* dissociation of Ru(acac)(CO)* into Ru(CO)* and acac* on the Ru(0001) surface, acac: acetylacetonate: RPBE//rev-vdW-DF2 (remark: this method puts whole depositions too far uphill) ΔE of reaction with adsorbates at infinite separation 0.92 eV
* the gas-phase reaction MoCl3(OiPr)2 → MoCl3(OiPr) + OiPr: ωB97M-V//PBE0-D3(BJ) (remark: not checked against measurements; unsure, as CCSD(T) disagrees) bond-breaking enthalpy at 298 K 255.8 kJ mol⁻¹, Gibbs free energy change of the reaction at 298 K and 1 bar 194 kJ mol⁻¹, Gibbs free energy change of the reaction at 500 K and 1 bar 152 kJ mol⁻¹, Gibbs free energy change of the reaction at 700 K and 1 bar 109 kJ mol⁻¹
* In-Ga-Zn oxide (amorphous, 3:1:2 metal atomic ratio), O atom (bonded to 2 In and 1 Ga; 3.03 Å from the defect) at an O vacancy (charge 0; the missing O was bonded to 4 In; nearest metals In at 1.7 Å, In at 2.1 Å, In at 2.2 Å, In at 2.4 Å and Ga at 3.4 Å): r²SCAN (remark: not checked against measurements; a learned potential made the glass; includes a lasting rearrangement of the glass; with the core hole its sign may differ) initial-state O 1s core-level binding energy shift relative to the O average in the defect-free film 0.09 eV, initial-state chemical shift of the O 1s XPS binding energy from the same atom's defect-free value 0.01 eV
* hydroxylated ZrO2(-111) in the monoclinic phase, with 4.5 bridging OH/nm², H2O adsorbed on a full inhibitor layer of acetylacetone (enol) (bound by Hacac + OH* → C5H7O2* + H2O; 3.0 per nm²), 1.33 nm² cell: transition-state theory on r2SCAN+rVV10 (remark: this method missed its lab check on layers' densities and losses) Arrhenius activation energy for molecular desorption (250 °C) 0.77 eV, log10 of the attempt frequency for molecular desorption in s⁻¹ at 250 °C 16.7, log10 of the rate coefficient for molecular desorption in s⁻¹ at 150 °C 7.6, log10 of the rate coefficient for molecular desorption in s⁻¹ at 250 °C 9.3, log10 of the rate coefficient for molecular desorption in s⁻¹ at 350 °C 10.5, log10 of the rate coefficient for molecular desorption in s⁻¹ at 450 °C 11.3
* nitrogen substituting for oxygen in amorphous InGaZnO4 with a low density of 4.75 g/cm³, at an O site originally bonded to Ga at 1.83 Å, Zn at 2.00 Å, In at 2.06 Å, Fermi level at the conduction band minimum, against ½N2 and ½O2: HSE06 (relaxed in HSE06) (remark: a learned potential made the glass; not checked against measurements, and a related check on crystals missed; one site in one model) defect formation energy, q = +1 5.83 eV, defect formation energy, q = 0 4.39 eV, defect formation energy, q = -1 3.84 eV
* N on O's site in amorphous Ga2O3, at an O site originally bonded to Ga at 1.83 Å, Ga at 1.93 Å, Ga at 1.95 Å: HSE06 (remark: a learned potential made the glass; not checked against measurements, and a related check on crystals missed; a single hole may be bound too weakly; one site in one model) effective correlation energy U -0.44 eV
* H-covered Si(111), reaction BCl3(g) + H* → BCl2* + HCl(g) (exchange with a surface group; the two bonds swap partners) at a surface Si atom, 1.15 nm² cell: transition-state theory on HSE06-D3(BJ)//r2SCAN+rVV10 with a ωB97M-V cluster correction (remark: not checked against measurements) log10 surface reaction rate constant (s⁻¹, from the adsorbed state, 800 °C) 3.7
* wurtzite GaN [P63mc], Li on Ga's site next to a vacancy of N, net spin 0 μB at charge +1 and 1 μB at charge 0: r²SCAN (remark: one charge is never the lowest (negative U)) mass-weighted lattice relaxation ΔQ between the +1 and 0 charge states 4.03 amu^½ Å, peak atomic displacement for the +1/0 charge-state pair 0.27 Å
* HfO2/SiO2 bilayer on (001) silicon, O atom (bonded to 3 Hf at 1.95 to 2.23 Å; 0.1 Å into the amorphous SiO2 from the SiO2/HfO2 interface nearest the channel's lower face) in a stack: HSE06 ΔSCF (remark: atoms' shifts narrowly missed their lab check; one small model of the interface) O 1s core-level shift relative to the mean binding energy inside the amorphous SiO2 on the channel's top face -1.06 eV
* bare β-Si3N4 (0001) surface, W atom (in F4W; bonded to 4 F, and to N of the surface) of reacted WF6 (split into F4W (on N and Si) and 2 × F (on Si)), coverage 0.67 per nm²: r2SCAN ΔSCF on r2SCAN+rVV10 geometries (remark: its lab check passed, but had no case like this; the surface is metastable, as it has a lower form; its calibration, in a metal, may not carry over; other products may be lower; less sure, as electrons probably drifted into a level that the hole pulls down; functionals disagree widely; less sure for a transition metal in a compound) EB(W 4f7/2) (adsorbate-free surface E_vac = 0, calibrated to one experimental line) 41.53 eV
* amorphous In-Ga-Zn oxide (In:Ga:Zn = 1:3:2), O atom (neighbours Ga at 1.84 Å (which has 3 O), Ga at 1.89 Å (4 O), Zn at 2.01 Å (4 O); 1.87 Å from the defect) at an O vacancy holding one H (charge -1; as H on metal; the missing O was bonded to 3 Ga; nearest metals Ga at 1.4 Å, In at 2.1 Å, Zn at 2.4 Å, Ga at 3.3 Å and Ga at 3.4 Å): r²SCAN (remark: not checked against measurements; a learned potential made the glass; metals trap two of the electrons, and in HSE06 such forms are almost never as stable as charge +1; without the cell's charged background, about 0.2 eV higher per unit of positive charge; with the core hole its sign may differ) initial-state O 1s core-level binding energy shift relative to the O average in the defect-free film -0.25 eV, initial-state chemical shift of the O 1s XPS binding energy from the same atom's defect-free value -0.83 eV
* amorphous ternary oxide containing indium and zinc in a mole ratio of 1 to 2, In atom (with a share of the trapped electrons; neighbours O at 2.09, 2.10, 2.17, 2.21 and 2.63 Å; nearest metal In at 2.96 Å; 2.31 Å from the defect) at an O vacancy holding one H (charge -1; as H on metal; the missing O was bonded to 4 In; nearest metals In at 1.9 Å, In at 2.2 Å, In at 2.3 Å, In at 2.7 Å and Zn at 2.9 Å): LAK on r2SCAN geometries (remark: such values missed their lab check, which had only other elements; a learned potential made the glass; it may ionize in a larger cell; metals trap two of the electrons, and in HSE06 such forms are almost never as stable as charge +1; the sign means little, as η is near 1) ¹¹⁵In C_Q -255 MHz, EFG asymmetry parameter η 0.98
* CoSn-type InNi, (10-11) top surface, current in that plane and perpendicular to [-12-10], single crystal with fully diffuse surfaces: r2SCAN + a Boltzmann size-effect model (remark: not checked against measurements; its bulk resistivity comes from a calculation that missed its lab check) resistivity of a 5 nm wide square wire at 295 K 59.1 μΩ-cm, resistivity of a 10 nm wide square wire at 295 K 35.9 μΩ-cm, resistivity of a 20 nm wide square wire at 295 K 24.3 μΩ-cm
* amorphous SiO2 dried to 1.4 free OH per nm², with strained Si atoms exposed, reaction O-H* + GeH4 → O-GeH3* + H2, 1.45 nm² cell, gas at 10 Pa: transition-state theory on optB88-vdW//r2SCAN+rVV10 (remark: r2SCAN+rVV10 missed its lab check on sticking probabilities; one patch of a glass that a learned potential made; the slab has a lower form; with estimated vibrations) log10 of the forward rate constant from the adsorbed state (s⁻¹) at 250 °C -6.1
* CO⁺ + RhCl + 2e⁻ fragmentation channel of gas-phase RhCl(CO) under electron impact: PBE0-D3(BJ)//ωB97X-D3(BJ) (remark: not checked against measurements; a ground state's spin is unsure) thermodynamic threshold energy at 0 K 16.06 eV
* layer-ordered wurtzite AlN with Sc on 25% of cation sites, filling one basal plane after the next adjacent one, stress-free, Al36Sc12N48 cell: r2SCAN+rVV10 c-axis longitudinal speed of sound under open-circuit conditions 9.99 km s⁻¹
* HF on anatase TiO2(101) after fluorination to 5.2 terminal and 5.2 bridging F per nm², coverage 0.86 per nm², intact: rev-vdW-DF2//r2SCAN+rVV10 (remark: not checked against measurements) adsorption energy E_ads (negative = exothermic) -0.19 eV
* ZrCl4 on clean Pd(111), coverage 0.95 per nm², intact: vdW-DF2 (remark: the same calculation in r2SCAN+rVV10 missed its lab check) adsorption energy E_ads (negative = exothermic) -0.96 eV
* W(110) slab with a single Cu-for-W substitution at 2.2 Å depth: RPBE on rescaled rev-vdW-DF2 geometries (remark: the same calculation in rev-vdW-DF2 missed its lab check on pure metals) substitutional energy of Cu at the W site (μ_Cu and μ_W from the pure solids) 1.42 eV, segregation energy E_seg with respect to the same type of site at a depth of 4.4 Å (negative if this site is favoured) -0.03 eV
* monoclinic hafnium oxide, Au_Hf center, charge +2, spin 1/2, about C1 symmetry, nucleus: Au with 6 O at 1.96 to 2.07 Å, part of the defect, 2.86 Å from the atom with the most spin: HSE06 net unpaired spin inside the atomic Voronoi polyhedron -0.002 electrons, Ns↑ − Ns↓ in the atom's PAW sphere -0.001 electrons, PAW-sphere p spin population of the atom -0.002 electrons
* aqueous [Zn(C5H7O2)(OH)(H2O)3], octahedral, singlet, ligand bound by 2 carbonyl O; ligand, in any protonation state: acetylacetonate: ωB97M-V/SMD//B3LYP-D4 with 12 explicit outer waters total intrinsic atomic orbital (IAO) charge on the outer waters -0.15 e
* H2O on clean Rh(111), coverage 1.01 per nm², intact: RPBE min. d(O–Rh), adsorbate O to surface Rh 2.43 Å
* the aqueous cleavage of the Si-O bond of SiF3-OSi(OSiH3)3 (a cluster model of SiO2) by HF with H3O⁺, 3 further explicit waters, etchant at 1 mol/L, its parts already together, associative path: ωB97M-V/C-PCM//B3LYP-D4 (remark: this method missed its lab check; the change with temperature is unreliable) common logarithm of the transition-state theory (TST) rate per bond per second with 1 molar pre-associated etchant at 80 °C 1.2
* a-ZrO2-coated a-Al2O3, Al atom (bonded to 5 O at 1.83 to 1.95 Å; 4.4 Å from the defect's centre; 1.0 Å into the amorphous Al2O3 from the interface) at interstitial H (charge +1; 2.2 Å into the amorphous Al2O3 from the interface) in a stack: HSE06 (remark: one small model of the interface; includes a wider rearrangement of the stack) ground-state IAO charge of Al 1.27 e
* the gas-phase dissociation MoO2ClBr → MoOClBr + O: ωB97M-V//ωB97X-D3(BJ) (remark: not checked against measurements; unsure, as CCSD(T) disagrees) bond dissociation energy at 0 K 5.73 eV
* monoclinic (P21/c) HfO2 with In on 12.5% of the cation sites and Ta on 12.5% of the cation sites, stress-free, one quasi-random Hf24In4Ta4O64 cell: PBEsol (remark: not checked against measurements) ΔE vs. Pca2_1 -47.1 meV per formula unit
* [ZrF3(OH)(H2O)4] species in an aqueous medium, dodecahedral, singlet: ωB97M-V/SMD//B3LYP-D4 with no outer waters IAO charge on Zr 1.80 e, IAO charge per coordinated F (avg.) -0.62 e, mean net charge per inner-sphere water molecule in the intrinsic atomic orbital basis 0.14 e, IAO fragment charge of the hydroxido ligand -0.52 e, IAO charge on the most positive H 0.429 e
* gaseous GeH3Br, name: bromogermane: binary-encounter-Bethe (BEB) theory on Hartree-Fock orbitals with an ωB97M-V threshold (remark: not checked against measurements) total electron-impact ionization cross section at 12 eV 0.493 Å², total electron-impact ionization cross section at 15 eV 1.82 Å², total electron-impact ionization cross section at 20 eV 4.16 Å², total electron-impact ionization cross section at 30 eV 6.98 Å², total electron-impact ionization cross section at 50 eV 8.73 Å², total electron-impact ionization cross section at 70 eV 8.74 Å²
* cluster of 3 Sn atoms on TiN(111) where the next N layer is replaced in full by NH, unreacted with the surface: RPBE (remark: the same calculation in r2SCAN+rVV10 missed its lab check; an idealized termination) energy of the heaped or upright form less the flat-lying form 0.00 eV
* polar Pca2₁ HfO2 with cation-site fractions of 12.5% La and 12.5% Nb, stress-free, one quasi-random Hf24La4Nb4O64 cell: LDA (remark: not checked against measurements) mean optical dielectric constant 5.42
* MgCl2 surface with (10-14) orientation, reaction Mg* + 2 Cl* + iPrOH(g) → Mg vacancy + MgCl(OiPr)(g) + HCl(g) at a top Mg atom (originally bonded to 5 Cl), 1.56 nm² cell: r2SCAN+rVV10 (remark: this method missed its lab check on which materials etch) ΔE_rxn per atom removed (overall reaction) 4.23 eV
* lone Zr atom on a substrate-free pristine GaS single layer: RPBE on r2SCAN+rVV10 geometries (remark: the same calculation in r2SCAN+rVV10 missed its lab check; the atom pulls one of the sheet's from its place) saddle-point energy for permeation relative to the free atom -1.80 eV